{"compound": "tungsten(IV) selenide (WSe2)", "system": "2D sheet, both in-plane lattice constants changed by -0.5%", "method": "r²SCAN", "hole mass (harmonic mean over directions) [m_e]": 0.425, "energy relative to the unstrained cell [meV/atom]": 0.937, "mean in-plane stress, positive in tension [N/m]": -0.799}
{"compound": "La2MgO4", "space_group": "#139", "system": "sheared by +2.25% between the [110] and [001] axes", "method": "GGA-PBEsol", "mean electron mass [electron masses]": 0.55}
{"compound": "N6Ti3V2Zr", "space_group": "#25", "system": "+1.6% biaxial strain parallel to (001)", "method": "r²SCAN", "density of states within about 0.4 eV of the Fermi level [states/eV per atom]": 0.588}
{"compound": "ZnWO3", "space_group": "R-3c", "system": "+1% uniaxial strain along [11-20]", "method": "GGA-PBEsol", "volume [Å³ per atom]": 10.5}
{"compound": "zirconium mononitride (ZrN)", "space_group": "#194", "system": "-4.5% biaxial strain parallel to (0001)", "method": "GGA-PBEsol", "lattice constant a [Å]": 3.023, "lattice constant c [Å]": 5.587, "density [g/cm³]": 7.906, "mean distance to the nearest neighbour [Å]": 2.235, "shortest distance from N to its first shell of neighbours [Å]": 2.235, "longest distance from N to its first shell of neighbours [Å]": 2.235, "measured": "unstrained ZrN (fcc, Fm-3m): density 7.09 g/cm³"}
{"compound": "ordered Cd0.5Zn0.5Te", "space_group": "#156", "system": "P = 1.5 GPa", "method": "bond-order (force field)", "volume [Å³ per atom]": 29.6}
{"compound": "Br2KPTi", "space_group": "#187", "method": "PET-MAD-S 1.6 (machine-learned potential)", "remark": "without LO-TO splitting", "top optical phonon [cm⁻¹]": 343}
{"compound": "Mo2Nb2W", "space_group": "#166", "method": "PET-OMAD-S (machine-learned potential)", "remark": "without LO-TO splitting", "top optical phonon [cm⁻¹]": 237}